Computed values

At the LDA on r²SCAN+rVV10 geometries level, a shorted capacitor of wurtzite AlN (0001) between Pt(111) electrodes (8 cation planes thick, fcc Pt strained to fit the film, abrupt single-domain model, with 1/3 N added for each outermost cation at its top interface) (remark: not checked against measurements; an electrode reconstructed) shows a difference between the polarities in the two interfaces' mean electron barrier (polarized up minus down) of 0.20 eV and an energy difference between the polarities (polarized up minus down) of 0.10 J/m².

At the r2SCAN level, the hydrogen-yttrium pair ($\mathrm{H_{i}}$–$\mathrm{Y_{La}}$) in A-type lanthana (q = +1) shows a Bader charge of O (one atom 3.8 Å from the defect's centre) of -1.37 e, a Bader charge of La (one atom 4.1 Å from the defect's centre) of 2.09 e, a Bader charge of O (one atom 4.6 Å from the defect's centre) of -1.36 e, a Bader charge of La (one atom 4.6 Å from the defect's centre) of 2.10 e, a Bader charge of O (one atom 5.1 Å from the defect's centre) of -1.37 e and a Bader charge of O (one atom 5.5 Å from the defect's centre) of -1.36 e.

At the DD-r²SCAN + one-dimensional multiphonon theory with HSE06 coupling level, the vacancy-sulfur pair ($\mathrm{V_{O}}$–$\mathrm{S_{O}}$) in baddeleyite-type hafnia (at O sites with 3 Hf neighbors (average 2.08 Å) and 3 Hf neighbors (average 2.08 Å), spin moment 0 μB in the 0 charge state and 1 μB in the -1 charge state, with the 0 charge state in a metastable structure) (remark: one charge is never the lowest (negative U); from an extrapolated curve; near or past the s-wave limit, so it only shows fast capture; such values missed their lab check badly, and real capture can be far faster) shows a direct multiphonon capture cross-section at 300 K (electron capture at charge 0) of 4e-14 cm².

At the r²SCAN+rVV10 level, the reaction GeH4(g) + H* → GeH3* + H2(g) (exchange with a surface group; the molecule's H atom bonds to the surface group's H atom, and the rest of the molecule stays on the surface) at a surface N adatom on 2×2-reconstructed AlN(0001) surface with N adatoms and H coverage (A = 1.00 nm² per surface cell) (remark: not checked against measurements) shows an activation barrier (from the adsorbed state) of 2.76 eV, a transition-state energy (relative to the separated reactants) of 2.52 eV and an overall barrier (largest rise from any state to a later one, desorption included) of 2.76 eV.

At the r²SCAN on HSE06 geometries level, a substitutional chlorine impurity at the oxygen site in bixbyite yttria (charge 0, spin 1/2, about C1 symmetry, nucleus: Y with 6 O at 2.23 to 2.37 Å, 3.54 Å from the atom with the most spin) (remark: hardly checked against measurements for such a metal; the orbital term is left out, and may be large; the isotropic part lacks core polarization) shows an isotropic ⁸⁹Y hyperfine coupling a of -22.4 MHz and an axial ⁸⁹Y hyperfine coupling b (A∥ = a + 2b) of -3.36 MHz.

According to r²SCAN+rVV10, the band of the symmetric C-H stretch of CH2 bonded to two C (mixed with the C-H stretch of CH bonded to two C and Ir; the higher in wavenumber of 2 such; 2 modes per cell) at the reacting site after the step O-H* + Ir(EtCp)(cod) → O-Ir(cod)* + EtCpH (cod = 1,5-cyclooctadiene) on α-cristobalite SiO$_2$(101) surface with 4.9 single silanol groups per nm² (in-plane cell area of 1.6 nm²) (remark: such values missed their lab check in r2SCAN+rVV10; the product may have lower forms) has a harmonic wavenumber (intensity-weighted mean) of 3032 cm-1, an anharmonic wavenumber (Morse estimate) of 2900 cm-1 and a harmonic wavenumber with D in place of H of 2206 cm-1.

According to LAK on r²SCAN geometries, an O atom (bonded to 3 Ga; 3.84 Å from the defect) at an O vacancy holding two H (charge 0; as two H on metals; the missing O was bonded to 3 Ga; nearest metals Ga at 1.9 Å, Ga at 2.2 Å, Ga at 2.6 Å, Ga at 2.7 Å and Ga at 2.9 Å) in amorphous Ga$_2$O$_3$ (remark: such values missed their lab check; a learned potential made the glass) has a quadrupole coupling C_Q of ¹⁷O of 4.97 MHz.

At the DLPNO-CCSD(T)/CBS//B3LYP-D4 plus ωB97M-V/SMD solvation level, the Si-O hydrolysis step in acidic wet etching of low-k OSG (modeled by the Si(CH$_3$)(OH)$_2$-OSiH$_3$ cluster) with aqueous H$_3$O⁺ (etchant at 1 mol/L, no additional explicit waters, associative path) (remark: this method missed its lab check; the change with temperature is unreliable; with so few waters the barrier may be far off) shows a log10 of the Eyring rate per bond in s⁻¹ (80 °C, 1 mol/L of etchant) of 2.1 and a log10 of the Eyring rate per bond in s⁻¹ (160 °C, 1 mol/L of etchant) of 3.1.

At the r2SCAN level, an ordered substitutional alloy with Se occupying 1/16 of the W sites in W (tungsten) in Im$\bar{3}$m (W$_{15}$Se cell in Pm-3m, no net charge, uniaxial-stress tension in [100], other stress components zero) shows a strain energy (at 1% tensile strain) of 1.8 meV/atom, a strain energy (at 2.5% tensile strain) of 10.6 meV/atom, a strain energy (at 5% tensile strain) of 39.6 meV/atom, a strain energy (at 7.5% tensile strain) of 82.2 meV/atom, a strain energy (at 10% tensile strain) of 134.2 meV/atom and a strain energy (at 12.5% tensile strain) of 191.7 meV/atom.

According to r²SCAN molecular dynamics, the recoil ejection of O from the surface of initially bare cubic TaN(100), then modified (N replaced by O: 1.3 per nm²) (PKA: outermost O with 1 O–Ta bond to the surface, E$_{PKA}$ = 9.049 eV, direction: outward normal, cell: 0.77 nm², temperature: 0 K, one trajectory) has a force pulling the O back (at 5.51 fs) of 7.46 eV/Å, a force pulling the O back (at 12.94 fs) of 3.72 eV/Å, a force pulling the O back (at 23.48 fs) of 1.80 eV/Å, a force pulling the O back (at 35.14 fs) of 0.94 eV/Å and a force pulling the O back (at 51.83 fs) of 0.39 eV/Å.

According to r2SCAN, a Zn atom (with a share of the trapped electrons; neighbours O at 1.99, 2.03 and 2.13 Å; nearest metal Zn at 2.63 Å; 1.54 Å from the defect) at an O vacancy (charge 0; the missing O was bonded to 1 Ga and 3 Zn; nearest metals Zn at 1.5 Å, Zn at 1.6 Å, Zn at 1.9 Å, Ga at 1.9 Å and Zn at 3.7 Å) in amorphous Ga-Zn-O with Ga:Zn = 1:1 (remark: such values missed their lab check; a learned potential made the glass) has a quadrupole coupling C_Q of ⁶⁷Zn of 23.3 MHz and a field-gradient asymmetry η of 0.57.

According to ωB97X-D3(BJ), the transition state of the gas-phase protolysis Rh(cod)Cp + PH3 → Rh(PH2)(cod) + CpH (singlet path; cod: 1,5-cyclooctadiene) has a H-C distance (forming bond) of 1.36 Å and a H-C Mayer bond order (forming bond) of 0.46.

According to DLPNO-CCSD(T)/CBS//B3LYP-D4 plus ωB97M-V/SMD solvation with no outer waters and a literature proton hydration energy, the reaction [Au(C$_2$H$_3$N$_3$)(H$_2$O)$_3$]³⁺ ⇌ [Au(C$_2$H$_3$N$_3$)(OH)(H$_2$O)$_2$]²⁺ + H⁺ in aqueous solution (ligand, in any protonation state: 1,2,4-triazole) (remark: the same calculation in ωB97M-V/SMD missed its lab check; the method's mean absolute error on like measurements is 4.4 log units) has a pKa at 25 °C of -17.5.

At the r2SCAN level, one chlorine atom introduced into the amorphous TiSi structure (mean of the values at each cell's most stable position) (remark: a most stable site has a host atom moved to another place, and a lower one may have been missed; a learned potential made the glass) shows a distance from Cl to the nearest host atom of 2.40 Å and a coordination number of Cl of 5.3.

At the PBEsol level, a random distribution of Ar on the Ta sublattice of cubic Ta (tantalum metal) in Im$\bar{3}$m (defect-to-lattice-site ratio 3.0:100) (remark: many defects may have changed form on relaxing) shows a density of states at the Fermi level of 1.2 states/(eV atom).

According to harmonic transition-state theory on RPBE//rev-vdW-DF2, the reaction Mo(C6H6)2* → Mo(C6H6)* + C6H6* on Si-terminated tetragonal MoSi2(112) precovered with 1.2 C6H6 per nm² (in-plane cell area 1.65 nm²) (remark: the path may rise further; any barrier to entering the layer is left out; only an estimate, as no saddle converged; may be too fast, as any rise to the separated fragments isn't counted) has a log10 of the reaction probability per collision from the gas (300 °C, if the layer doesn't block it) of -12.4.

At the r²SCAN+rVV10//rev-vdW-DF2 level, CHOH on Ru(10$\bar{1}$5) at an initial Cp coverage of 1.8 nm⁻² (in-plane cell area 1.69 nm²) (remark: the same calculation in rev-vdW-DF2 missed its lab check on clean surfaces; the clean surface's cell may differ in width) shows a change in adsorption energy from the clean surface (positive if weaker) of -0.05 eV.

According to r²SCAN+rVV10//rev-vdW-DF2, the reaction Hf(NH)Br$_3$* + H* → Hf(NH)Br$_2$* + HBr* on the Hf/N-terminated HfN(100) surface (remark: the same calculation in rev-vdW-DF2 missed its lab check; close to its periodic image, so may depend on the cell's size; freeing the products takes more than this barrier; the path's real top is probably higher; probably too high; only an estimate, as no saddle converged; a reactant or product has no intact minimum) has an activation barrier from the separately adsorbed reactants of 3.24 eV.

According to r2SCAN, an O atom (bonded to 1 In, 1 Ga and 1 Zn; 2.73 Å from the defect) at an O vacancy with one H 2.1 Å away (charge -1; as H on metal; the missing O was bonded to 3 In; the metals nearest to the vacant site are In at 1.8 Å, In at 2.1 Å, In at 2.5 Å, In at 3.7 Å and In at 3.7 Å) in amorphous In-Ga-Zn oxide (In:Ga:Zn = 3:1:2) (remark: such values missed their lab check; a learned potential made the glass; the structure isn't a minimum in HSE06; it may ionize in a larger cell; metals trap two of the electrons, and in HSE06 such forms are almost never as stable as charge +1; the sign means little, as η is near 1) has a quadrupole coupling C_Q of ¹⁷O of 4.50 MHz and a field-gradient asymmetry η of 0.93.

According to DD-RSH-CAM, a substitutional potassium impurity at the tantalum site in anosovite-type tantalum(V) nitride (8f site, 6-fold N coordination, ⟨d⟩ = 2.09 Å) has a highest stable charge of 4 e.

According to PBEsol on HSE06 geometries, the sodium-lithium pair ($\mathrm{Na_{Zn}}$–$\mathrm{Li_{Zn}}$) in ZnO (zinc(II) oxide) (charge -1, spin 1/2, about C1 symmetry, nucleus: Na with 4 O at 2.15 to 2.28 Å, part of the defect, 2.28 Å from the atom with the most spin) (remark: the isotropic part lacks core polarization) has an isotropic ²³Na hyperfine coupling a of -4.79 MHz and an axial ²³Na hyperfine coupling b (A∥ = a + 2b) of 3.02 MHz.

According to rev-vdW-DF2, the band of the bend of OH bonded to two Al (mixed with the rock of CH3 bonded to Si; the lower in wavenumber of 2 such; 6 modes per cell) at the reacting site before the step O-SiMe3* + TiCl4 → O-TiCl3* + SiMe3Cl (earlier: SiMe3(NMe2) binds at O-H and loses NMe2 as HNMe2) on hydroxylated α-Al2O3(0001), with 15.3 bridging OH per nm² (1.4 nm² cell) (remark: such values missed their lab check in r2SCAN+rVV10) has a harmonic wavenumber (intensity-weighted mean) of 849 cm-1.

At the r²SCAN on r²SCAN+rVV10 geometries level, a C atom (bonded to 3 H and C) of intact adsorbed AlH3(NEtMe2) on clean Cu(111) (coverage 1.14 × 10¹⁴ cm⁻²) (remark: at best metastable, as a reacted form is lower; the hole is probably overscreened in this small cell; a charge-transfer final state, so the main line may lie higher) shows a Bader charge of C (with the core hole, counting its charge) of -1.14 e and an adsorbate's gain of Bader electrons with the core hole (which overstates the charge transfer) of 0.55.

At the r²SCAN+rVV10//rev-vdW-DF2 level, the reaction Ir(EtCp)(chd)* + O* → Ir(cyclo[C(CH2CH2)CHCHCHCH])(chd)* + OH* on Ir(100) (chd: 1,3-cyclohexadiene) (remark: the same calculation in rev-vdW-DF2 missed its lab check; an adsorbed state has a lower form, perhaps behind a barrier) shows an activation barrier from the separately adsorbed reactants of 1.00 eV.